DFT results

formula & system & method & Ta–F distance (bond broken in the reaction) [angstrom] & Mayer bond order of the Ta–F bond broken in the reaction & Si–Cl distance (bond broken in the reaction) [angstrom] & Mayer bond order of the Si–Cl bond broken in the reaction & Ta–Cl distance (bond formed in the reaction) [angstrom] & tantalum-chlorine bond order from Mayer analysis for the bond that the reaction forms \\
\hline
the product complex of the gas-phase ligand exchange TaF5 + SiCl(CH3)3 → TaClF4 + SiF(CH3)3 & singlet & ωB97X-D3(BJ) & 2.21 & 0.28 & 4.15 & 0.00 & 2.33 & 1.08 \\